crystal, space group, case, functional, work function [eV]
InSn3Sb (indium tin antimonide), Imma, (101) surface, r2SCAN+rVV10, 4.41
intermetallic Cu3Sn, Pmma, (001) surface, PBEsol, 4.38
Cr3Se2Te, Cmcm, (312) surface, r2SCAN+rVV10, 4.25
intermetallic YCo, R-3m, (0001) surface, r2SCAN, 2.95
intermetallic CoBi3, P21/c, (011) surface, r2SCAN+rVV10, 3.97
intermetallic Y2Fe3Ru, R-3m, (21-31) surface, r2SCAN, 3.21
intermetallic Ni2RhIn, F-43m, (110) surface, r2SCAN, 4.54
MnTh2N3 (manganese thorium nitride), Immm, (013) surface, r2SCAN, 3.06
Ba3Fe4Pd2As6 (barium iron palladium arsenide), I4/mmm, (103) surface, r2SCAN, 4.33
Sc2Au4ZnAl, P4/mmm, (112) surface, r2SCAN, 4.08
Zr3N (zirconium nitride), P6322, (11-20) surface, r2SCAN, 3.34
intermetallic PbSn2, C2/m, (21-1) surface, r2SCAN, 4.24
intermetallic TmFeRh2, Fm-3m, (100) surface, r2SCAN, 3.81
intermetallic TiCo2Be, R-3m, (11-26) surface, r2SCAN, 4.16
MgIn2Sn2Sb2 (magnesium indium tin antimonide), R-3m, (10-17) surface, r2SCAN, 4.79
intermetallic Ir2FeAl, Fm-3m, (211) surface, r2SCAN, 4.57